Fe2Pd6CuAg (Cm, no. 8) by v2-sregTM -> density of states within about 0.2 eV of the Fermi energy 0.615 states/eV per atom, DOS spin polarization near E_F -46.31 %, largest atomic spin magnetic moment 3.109 Bohr magnetons
Cs2Lu2Bi2S (I4/mmm, no. 139), uniaxial [100] strain of +2.4% by SCAN+rVV10 -> density of states within about 0.2 eV of the Fermi energy 0.249 states/eV per atom
Ni2InSn (Ama2, no. 40), under an applied pressure of 4 GPa by PBEsol -> density of states within about 0.2 eV of the Fermi energy 0.480 states/eV per atom
ordered SnAs0.75P0.25 (Pm-3m, no. 221) by HSE06 (remark: doubtful) -> density of states within about 0.2 eV of the Fermi energy 0.234 states/eV per atom
VTaSiC3 (P3m1, no. 156), uniaxial [1-100] strain of -0.5% by optB88-vdW -> density of states within about 0.2 eV of the Fermi energy 0.474 states/eV per atom
Hf2Zr4CoSn2 (Amm2, no. 38) by HSE06 -> density of states within about 0.2 eV of the Fermi energy 0.553 states/eV per atom
ordered IrPdSb0.5As0.5 (P4mm, no. 99) by r2SCAN -> density of states within about 0.2 eV of the Fermi energy 0.142 states/eV per atom
Ti2VPtN (P4/mmm), -1.5% biaxial strain in the (110) plane, other dimensions held by r2SCAN -> density of states within about 0.2 eV of the Fermi energy 0.541 states/eV per atom, elastic strain energy 11.03 meV per atom, average in-plane stress (tensile positive) -9.137 GPa
In2ZnSiO4 (C2/m, no. 12), +4.5% (001) biaxial strain by LDA -> density of states within about 0.2 eV of the Fermi energy 0.054 states/eV per atom
HfCrCN (P3m1) by vdW-DF-C09 (remark: not the ground state) -> density of states within about 0.2 eV of the Fermi energy 0.353 states/eV per atom, DOS spin polarization near E_F 13.47 %, largest atomic spin magnetic moment 2.127 Bohr magnetons
Rh3Zn (Imm2, no. 44) by rMS-RPBEl -> density of states within about 0.2 eV of the Fermi energy 0.653 states/eV per atom, average band velocity magnitude at E_F 4.356 10⁵ m/s
PdTe2 (P-3m1), -3% biaxial strain in the (10-10) plane by MGGAC -> density of states within about 0.2 eV of the Fermi energy 0.452 states/eV per atom, average band velocity magnitude at E_F 6.593 10⁵ m/s
FeCo3 (P-6m2) by rVV10 -> density of states within about 0.2 eV of the Fermi energy 1.136 states/eV per atom, average band velocity magnitude at E_F 2.483 10⁵ m/s, DOS spin polarization near E_F -49.63 %, largest atomic spin magnetic moment 2.311 Bohr magnetons
TiCuB (P-3m1, no. 164), +3% (0001) biaxial strain by MS-PBEl (remark: doubtful: the average over energy may be far from the value at the Fermi level itself, and can even change the other way) -> density of states within about 0.2 eV of the Fermi energy 0.413 states/eV per atom
Ni5GeSi (P4/mmm, no. 123), +2% (110) biaxial strain by r2SCAN -> density of states within about 0.2 eV of the Fermi energy 0.272 states/eV per atom, elastic strain energy 9.367 meV per atom, average in-plane stress (tensile positive) 6.448 GPa
neptunium monophosphide (Fm-3m, no. 225) by PBEsol (remark: doubtful: the average over energy may be far from the value at the Fermi level itself, and can even change the other way) -> density of states within about 0.2 eV of the Fermi energy 3.258 states/eV per atom
Cr3Fe (Cmcm, no. 63), -2.4% (001) biaxial strain by PBEsol (remark: doubtful: the cells may be in different spin or electronic states, so their differences needn't come from the stated change) -> density of states within about 0.2 eV of the Fermi energy 1.174 states/eV per atom
magnesium germanium arsenide (P-4m2, no. 115) by r2SCAN -> density of states within about 0.2 eV of the Fermi energy 0.085 states/eV per atom, Voigt–Reuss–Hill shear modulus 27.01 GPa, modulus of elasticity (Hill average) 70.42 GPa, stiffness matrix element C11 107.0 GPa, stiffness matrix element C12 22.10 GPa, stiffness matrix element C13 44.55 GPa
Mg2HgSnSe4 (Pmm2, no. 25) by PBEsol -> density of states within about 0.2 eV of the Fermi energy 0.189 states/eV per atom, Voigt–Reuss–Hill shear modulus 29.16 GPa, modulus of elasticity (Hill average) 75.70 GPa, ν (Hill average) 0.298, longitudinal sound velocity v_l (polycrystalline) 4.019 km s⁻¹, transverse sound velocity v_t of the polycrystalline aggregate 2.156 km s⁻¹
Zr3Au2In (P4/mmm, no. 123) by r2SCAN -> density of states within about 0.2 eV of the Fermi energy 0.849 states/eV per atom
rutile ruthenium dioxide, [100], [001] shear strain component = +2.25% by LDA -> density of states within about 0.2 eV of the Fermi energy 0.570 states/eV per atom, elastic strain energy 1.878 meV per atom, shearing stress (τ) 2.639 GPa
NbSnPtTe6 (R3, no. 146), +1% (0001) biaxial strain by r²SCAN+SOC (remark: doubtful) -> density of states within about 0.2 eV of the Fermi energy 0.423 states/eV per atom
V4CrS4 (I4/m, no. 87) by BLYP -> density of states within about 0.2 eV of the Fermi energy 0.662 states/eV per atom
Ta2C (I4/mcm), on the lattice of Ta2B by vdW-DF3-opt2 -> density of states within about 0.2 eV of the Fermi energy 0.467 states/eV per atom
GaB4P5 (R3m, no. 160), -1.5% biaxial strain parallel to (0001), zero out-of-plane strain by r2SCAN -> density of states within about 0.2 eV of the Fermi energy 0.089 states/eV per atom, elastic strain energy 6.742 meV per atom, average in-plane stress (tensile positive) -5.206 GPa
AgCu2AsTe4 (I-42m, no. 121) by PBEsol -> density of states within about 0.2 eV of the Fermi energy 0.306 states/eV per atom
Pt7In (Fm-3m, no. 225) by HISS (remark: doubtful) -> density of states within about 0.2 eV of the Fermi energy 0.782 states/eV per atom
Sc2ZrPd (P4/mmm), -1% biaxial strain in the (001) plane by TASK (remark: doubtful: the average over energy may be far from the value at the Fermi level itself, and can even change the other way) -> density of states within about 0.2 eV of the Fermi energy 0.996 states/eV per atom
RuCo2NiAl2 (P3m1), at 5 GPa by LDA -> density of states within about 0.2 eV of the Fermi energy 1.050 states/eV per atom, DOS spin polarization near E_F 7.56 %, largest atomic spin magnetic moment 0.271 Bohr magnetons
NbIr2 (Cmcm, no. 63) by MS1 -> density of states within about 0.2 eV of the Fermi energy 0.832 states/eV per atom
Ag2CuIn2 (C2/m, no. 12), +3% (010) biaxial strain by OFR2 -> density of states within about 0.2 eV of the Fermi energy 0.316 states/eV per atom
Cr3Ge (Pm-3n) by LDA -> density of states within about 0.2 eV of the Fermi energy 0.727 states/eV per atom